Crystal; Symmetry; System; Method; Remark; Result
ordered Cs0.5Rb0.5Ag3S2; C2/m, no. 12; -; HSE06; -; bulk modulus B0 10 GPa
SnPt6Ti; P4/mmm, no. 123; Pb substitutional on Sn, 1 in 4; r2SCAN; -; "lattice parameter a 3.974 Å; lattice constant c 8.009 Å; average distance from the dopant site to its 12 nearest neighbors 2.900 Å; atomic volume change ΔΩ/Ω0 0.722 %"
GaCaBa; P4/nmm, no. 129; -; PBEsol; without LO-TO splitting; top zone-centre optical mode 196 cm^-1
Hf2ZrTiSe8; P2/m; sheet, 2 layers; HSE06+D3; -; "⟨dNN⟩ 2.618 Å; thickness d from the bottommost to the topmost atom 9.524 Å; mean spacing of neighbouring layers 6.331 Å"
Pt3Co; P-6m2, no. 187; Mn substitutional on Co, 1 in 9; PBEsol; -; "lattice parameter a 2.714 Å; lattice constant c 8.924 Å; average distance from the dopant site to its 12 nearest neighbors 2.680 Å; atomic volume change ΔΩ/Ω0 0.357 %"
AlB3PSb2As; Pm, no. 6; -; PET-MAD-S 1.6 (machine-learned potential); -; cell volume per atom 17.6 Å³ per atom
RaTe; -; thin (110)-oriented layer, about 13 Å thick, with Ba for the outermost Ra; HSE03; -; theoretical direct gap Eg,dir 1.785 eV
ordered W0.75Mo0.25 (100); I4/mmm, no. 139; 8.9 Å film; PBEsol; -; N(E) within ~0.2 eV of EF 0.749 states/eV per atom